DFT-PBEsol gives CeSeF in P4/nmm, tetragonal a near-Fermi-level density of states (DOS, window half-width ≈ 0.4 eV) of 2.324 states/eV per atom, a DOS spin polarization near E$_{F}$ of 86.73 % and a maximum spin magnetic moment on a single atom of 0.913 μB. mBEEF predicts that CaLaY2In8 in R3m (remark: doubtful: it includes the strain energy of another functional's geometry) has a formation energy per atom of -0.51 eV atom⁻¹.